MgLa2Al [#225], (110)-oriented surface, 5.4 Å thick / r2SCAN / work function: 2.93 eV
Zr4CoRu3Si4 [#2] / r2SCAN+rVV10 / formation energy: -0.89 eV per atom
Mg2AgAlTe4 [#121], Ti_Al center, 1-in-5 replacement / PET-OMat-S (machine-learned potential) / substitution energy: 0.41 eV
chalcopyrite CdSiAs2 [I-42d], Hf substituting for Cd, 1 in 10 / HSE06 / theoretical widest gap near the Fermi level: 0.910 eV / theoretical gap between filled and empty levels: 0.261 eV / net spin moment of the cell: 2 μB / largest spin moment on one atom: 0.718 μB; vs lab value: undoped CdSiAs2 (chalcopyrite, I-42d): band gap = 1.6 eV (298 K)
fluorite-type AuAl2, (311)-oriented surface, 16.3 Å thick / r2SCAN / mean distance to the nearest neighbour: 2.577 Å / distance between the film's outermost nuclei: 15.15 Å / shortest distance between two atoms: 2.537 Å
ZnAl2SnO6 [R3], Pb substituting for Sn, 1 in 4 / PBEsol / theoretical widest gap near the Fermi level: 1.912 eV / theoretical gap between filled and empty levels: 1.912 eV
SnAl4O7 [#31], P_O center (site 4 of 4), 1-in-28 replacement / AM05 (remark: doubtful: it includes the strain energy of another functional's geometry) / substitution energy: 6.99 eV
SnPtGe [F-43m] / WC / density of states within about 0.2 eV of the Fermi level: 0.410 states/eV per atom / mean Fermi velocity: 7.859 10⁵ m/s
HfGe2 [#63], (100)-oriented surface, 9.5 Å thick / WC (remark: doubtful: the cell's symmetry or starting geometry may have kept it from a lower structure) / work function: 4.51 eV
Sc7In [#225], V_Sc× center (next to 2 In and 10 Sc), Sc-rich limit, 32-atom supercell / PET-OMat-S (machine-learned potential) / formation energy: 1.66 eV
Zr3Ti5Au2Ag2 [Imm2] / TM (remark: doubtful: it includes the strain energy of another functional's geometry) / energy of mixing from Zr4AuAg and Ti4AuAg in the P4/mmm structure: 30.4 meV/atom
Ag2TeS3 [#9], (010)-oriented surface, 5.7 Å thick / PBEsol+D3 / ionization energy: 5.27 eV
Ag2SiTe3 [#36] / PBEsol / bulk modulus: 49 GPa
N5S5Cl [C2/c], Se substituting for Cl, 1 in 4 / HSE06+D3(BJ) / theoretical widest gap near the Fermi level: 1.124 eV / theoretical gap between filled and empty levels: 1.124 eV / net spin moment of the cell: 1 μB / largest spin moment on one atom: 0.488 μB
CdInAsS [#160], (11-20)-oriented surface, 12.7 Å thick / HSE06 / mean distance to the nearest neighbour: 2.543 Å / distance between the film's outermost nuclei: 11.40 Å / shortest distance between two atoms: 2.463 Å
HT-TiPtGe [Pnma], (010) surface, 5.8 Å film / r2SCAN / surface energy: 2.05 J/m²